Q: What does r2SCAN give for Ba4Sr5 in I4/mmm?
A: The nearest-neighbour spacing d(Sr–Sr) is 4.38 Å and the minimum Ba–Sr interatomic distance is 4.39 Å.

Task: estimate the r2SCAN result for orthorhombic ZrNi5Zn7 in Imm2.
Answer: bandwidth of hyperbolic dispersion 0.00 eV and average imaginary part of the interband relative permittivity (800–2500 nm) 49

Q: What does r2SCAN give for YRuSi3 in I4mm?
A: The mean atomic volume is 16.9 Å3/atom.

Q: What does r2SCAN+U+rVV10 give for triclinic Cr(NH3)4(OH)Cl2·2H2O in P-1?
A: The effective valence band density of states (300 K) is 9e+20 per cm³, the ΔE to next VB (same spin) is 0.00 eV and the absolute energy difference between the majority- and minority-spin VBMs is 0.72 eV.

Task: estimate the r2SCAN result for tetragonal SrIrPdIn2 in P4/nmm.
Answer: reflectance (λ = 450 nm) 54 %, reflectance (λ = 550 nm) 58 %, reflectance (λ = 633 nm) 62 % and reflectance (λ = 650 nm) 62 %

Task: estimate the r2SCAN result for orthorhombic Ba2Au3As in Fmmm.
Answer: interband contribution to ε2 at 3 eV 8.1 and interband contribution to ε2 at 5 eV 6.6

Task: estimate the r2SCAN result for orthorhombic Sc2ZrPd4Si4 in Immm.
Answer: colour parameter L* 75, a* coordinate in CIELAB color space 1, CIE b* 2 and chroma (C*ab) 2

Q: What does r2SCAN give for hexagonal TiMnB4 in P6/mmm?
A: The nearest-neighbour spacing d(B–B) is 1.74 Å, the minimum Mn–B interatomic distance is 2.31 Å and the minimum Ti–B interatomic distance is 2.36 Å.